Simulation summary

- ZrCl4 on hydroxylated α-Al2O3 (1-102) with 4.1 on-top OH and 4.1 bridging OH groups per nm², coverage 0.82 × 10¹⁴ cm⁻², molecular state: r2SCAN+rVV10 (remark: a bond of the surface opens) d_min(Cl_ads-Al_surf) 2.29 Å, d_min(Zr_ads-O_surf) 2.19 Å, shortest H···Cl hydrogen-bond distance (surface O-H donor) 2.26 Å, largest-magnitude change in Zr-Cl bond length on adsorption (signed) 0.300 Å
- Al(CH3CH(CH2)CH3)3Cl* on Al-terminated Ni2Al3(10-11): rev-vdW-DF2 d_min(Cl–Al), adsorbate Cl to surface Al 2.34 Å, maximum Al-C bond length within the adsorbate 2.06 Å, maximum C–C bond distance in the adsorbate 1.54 Å, Al–Cl bond length in the adsorbate 2.49 Å